HfO2 (amorphous, surface OH: 6.7 nm⁻²), band of the bend of OH bonded to two Hf (the 3rd highest in wavenumber of 5 such; one mode per cell) at the reacting site before the step O-H* + MoO2Cl2 → O-MoO2Cl* + HCl, in-plane cell area of 1.2 nm² by DFT-PBEsol (remark: such values missed their lab check in r2SCAN+rVV10; one small patch, and a learned potential made the glass) → ν̃_harm 726 cm⁻¹
HfZrO4 (Pc), carbon–silicon defect pair (C_O–Si_Hf), polar orthorhombic phase, Hf and Zr in alternate (001) planes, charge -2, at a 4-fold site of O, C1 symmetry, local vibrational mode: the 2nd highest of 3 by DFT-r2SCAN (remark: its lab check passed, but had no case like this; the structure may be metastable in r2SCAN) → ν_harm 841 cm⁻¹, wavenumber ν̃ in the harmonic approximation (Si-30 replacing Si-28 on the defect's Si site) 836 cm⁻¹
InGaZnO4 (amorphous, surface OH: 6.9 nm⁻²), band of the antisymmetric Si-Cl stretch of Cl bonded to Si (3 modes per cell) at the reacting site after the step O-H* + Si2Cl6 → O-Si(SiCl3)Cl2* + HCl (SiCl3 = trichlorosilyl), in-plane cell area of 1.2 nm² by r2SCAN+rVV10 (remark: such values missed their lab check in r2SCAN+rVV10; one small patch, and a learned potential made the glass; the product may have lower forms) → harmonic freq. (intensity-weighted avg.) 567 cm⁻¹, harmonic frequency of the deuterated isotopologue (D replacing H) 566 cm⁻¹
hexagonal GaN, germanium–magnesium defect pair (Ge_Ga–Mg_Ga), charge 0, C1 symmetry, local vibrational mode: the 2nd highest of 4, in a phonon gap by RPBE at r2SCAN's lattice (remark: its lab check passed, but had no case like this) → ν_harm 371 cm⁻¹
(101) surface of α-cristobalite SiO2 with 4.9 Q³ silanols/nm², band of the bend of OH bonded to Si (mixed with the Si-O stretch of OH bonded to Si; the higher in wavenumber of 2 such; 2 modes per cell) at the reacting site after the step Zn-O-H* + HfCl4 → Zn-O-HfCl3* + HCl (earlier: ZnMe2 binds at O-H and loses Me as CH4, then H2O replaces the grafted group's Me with OH, releasing CH4), in-plane cell area of 1.6 nm² by DFT-PBEsol (remark: such values missed their lab check in r2SCAN+rVV10; the product may have lower forms) → harmonic freq. (intensity-weighted avg.) 949 cm⁻¹
4H-SiC, defect pair of a vanadium dopant on a silicon site and hydrogen at an interstitial site, 4H polytype, charge -1, nearly C3v symmetry, local vibrational mode: the 2nd highest of 3 by DFT-r2SCAN → ν_harm 1250 cm⁻¹
β-Si3N4(10-10) with NH2 and NH coverages of 4.5 and 4.5 nm⁻², band of the Si-N stretch of NH2 bonded to Si (3 modes per cell), in-plane cell area of 1.3 nm² by DFT-PBEsol (remark: such values missed their lab check in r2SCAN+rVV10) → harmonic freq. (intensity-weighted avg.) 847 cm⁻¹
hydroxylated α-Al2O3(0001) surface with 15.3 bridging OH groups per nm², gain peak (mostly the O-H stretch of OH bonded to two Al) in the infrared difference spectrum (after less before, reacting groups only, field normal to the surface, 20 cm-1 line width) of the step O-H* + O-Hf(OH)3* → (O)2Hf(OH)2* + H2O (earlier: HfCl4 binds at O-H and loses Cl as HCl, then H2O replaces the grafted group's Cl with OH, releasing HCl (three times)), in-plane cell area of 1.4 nm² by r2SCAN+rVV10 (remark: such values missed their lab check in r2SCAN+rVV10; the product may have lower forms) → ν̃_harm 3796 cm⁻¹
A-La2O3, nitrogen–silicon defect pair (N_O–Si_La), charge +3, at a 4-fold site of O, C1 symmetry, local vibrational mode: the highest of 5, mainly a stretch of O-N by PBEsol at r2SCAN's lattice (remark: its lab check passed, but had no case like this) → ν_harm 1082 cm⁻¹
wurtzite AlN (P63mc), B on Al's site next to Y on Al's site, charge -1, Cs symmetry, local vibrational mode: the 2nd highest of 3, mostly of atoms other than the defect's B, in a phonon gap by HSE06 at r2SCAN's lattice (remark: its lab check passed, but had no case like this) → ν_harm 606 cm⁻¹
sphalerite ZnTe, vacancy–hydrogen defect pair (Va_Te–H_i), charge +1, C2v symmetry, local vibrational mode: the 2nd highest of 4 found about its light atoms, a bend or wag of H across its bonds to Zn and Zn by HSE06 at r2SCAN's lattice → ω_harm (64-site cell, 1 k-point) 730 cm⁻¹
bare Ir(111), band of the symmetric C-H stretch of CH2 bonded to C and Zn (one mode per cell) at the reacting site after the step ZnEt2 → ZnEt* + Et*, 1.0 nm² cell by rev-vdW-DF2 (remark: such values missed their lab check in r2SCAN+rVV10; the product may have lower forms) → ν̃_harm 2941 cm⁻¹
zinc-blende InP, boron–hydrogen defect pair (B_In–H_i), charge +1, C3v symmetry, local vibrational mode: the highest of 10, mainly a stretch of P-H by DFT-r2SCAN → ν_harm 2334 cm⁻¹, ω_harm (64-site cell, 1 k-point) 2361 cm⁻¹, harmonic wavenumber with deuterium substituted for the hydrogen atom of the defect 1677 cm⁻¹
zinc-blende GaAs (F-43m), B on Ga's site next to a vacancy of As, charge +1, Cs symmetry, local vibrational mode: the 2nd highest of 3 by RPBE at r2SCAN's lattice → ω_harm (64-site cell, 1 k-point) 624 cm⁻¹
Ru(0001) with hcp-site O at one-quarter-monolayer coverage in a (2×2) arrangement, band of the antisymmetric Pt-C stretch of CH3 bonded to Pt (mixed with the skeletal bend at CH bonded to two C and Pt; 3 modes per cell) at the reacting site after the step Pt(MeCp)Me3 → C9H15Pt* + H* (Pt(MeCp)Me3 dissociates at a C-H bond of the ring's methyl), in-plane cell area of 1.0 nm² by DFT-PBEsol (remark: such values missed their lab check in r2SCAN+rVV10; the product may have lower forms) → harmonic freq. (intensity-weighted avg.) 512 cm⁻¹
Mo(110), with half a layer of O in threefold hollows (2×1), band of the in-plane vibration of H bonded to three Mo (the lower in wavenumber of 2 such; 2 modes per cell) at the reacting site after the step H2 → H* + H* (H2 dissociates at a bond to H), 1.1 nm² cell by rev-vdW-DF2 (remark: such values missed their lab check in r2SCAN+rVV10; the product may have lower forms) → harmonic freq. (intensity-weighted avg.) 669 cm⁻¹
quartz-type GeO2, aluminum–hydrogen defect pair (Al_Ge–H_i), charge 0, C1 symmetry, local vibrational mode: the 2nd highest of 6, a bend or wag of H across its bond to O by PBEsol at r2SCAN's lattice → ν_harm 1182 cm⁻¹
H–Ge(111) (one Ge–H bond per surface Ge), band of the bend of GeH bonded to three Ge (8 modes per cell) at the reacting site after the step Ge-H* + MoO2Cl2 → Ge-MoO2Cl* + HCl, in-plane cell area of 1.2 nm² by DFT-PBEsol (remark: the product may have lower forms) → harmonic freq. (intensity-weighted avg.) 540 cm⁻¹
clean Si(001)-2×1, band of the antisymmetric Si-C stretch of C bonded to B and three Si (one mode per cell) at the reacting site after the step BH3(g) → BH2* + H* (at the two atoms of one dimer (bare Si and bare C)), 2.4 nm² cell by rev-vdW-DF2 (remark: the product may have lower forms; less sure, as it couples to atoms that were held) → ν̃_harm 496 cm⁻¹
molybdenite (MoS2) (P63/mmc), carbon–chlorine defect pair (C_S–Cl_S), 2H polytype, at the measured lattice, charge 0, C3v symmetry, local vibrational mode: the highest of 2, 2-fold degenerate by DFT-HSE06 → ν_harm 611 cm⁻¹
zinc-blende CdTe (F-43m), chlorine–hydrogen defect pair (Cl_Te–H_i), charge 0, Cs symmetry, local vibrational mode: the highest of 4, an asymmetric Cd-H-Cd stretch by RPBE at r2SCAN's lattice (remark: rough, as the stretch pulls hard on its neighbours) → ω_harm (64-site cell, 1 k-point) 1444 cm⁻¹
bare Rh(111), band of the symmetric Rh-Ti stretch of Ti bonded to two Cl and four Rh (mixed with the symmetric Ti-Cl stretch of Cl bonded to Rh and Ti; one mode per cell) at the reacting site after the step TiCl3* → TiCl2* + Cl* (earlier: TiCl4 dissociates at its bond to Cl), 1.0 nm² cell by r2SCAN+rVV10 (remark: such values missed their lab check in r2SCAN+rVV10; the product may have lower forms) → ν̃_harm 338 cm⁻¹
bixbyite In2O3 (Ia-3), hafnium–nitrogen defect pair (Hf_In–N_O), charge 0, C1 symmetry, local vibrational mode: the only one by RPBE at r2SCAN's lattice (remark: its lab check passed, but had no case like this) → ν_harm 715 cm⁻¹
2H-WSe2, chlorine–hydrogen defect pair (Cl_Se–H_i), 2H polytype, at the measured lattice, charge -1, Cs symmetry, local vibrational mode: the highest of 3 by RPBE → ν_harm 1404 cm⁻¹